Calculated properties

- Sr4AlTaO8 [Cmmm]: r²SCAN density of states effective mass for electrons 1.9 m_0, N_c at 300 K 6.6e+19 cm⁻³, CB1–CB2 separation 0.14 eV, m_h* 1.7 m_0, DOS effective mass m*_DOS (holes) 2.3 m_0, effective density of states in the valence band at 300 K 9e+19 cm⁻³